Calculated properties

| compound | symmetry | method | lattice constant a [Å] | lattice constant c [Å] |
|---|---|---|---|---|
| Ge2Si5 | R3m | PBEsol | 3.894 | 66.70 |